{"compound": "a-InGaZnO4 cooled at a rate of 3 × 10¹² K/s", "system": "O atom (bonded to 1 In and 2 Ga; 2.58 Å from the defect) at an O vacancy holding one H (charge +1; as H on metal; the missing O was bonded to 2 In and 1 Ga; nearest metals Ga at 1.9 Å, In at 2.0 Å, In at 2.4 Å, Ga at 3.3 Å and Zn at 3.4 Å)", "method": "HSE06 on r2SCAN geometries", "remark": "such values missed their lab check; a learned potential made the glass", "¹⁷O QCC (C_Q) [MHz]": 5.51}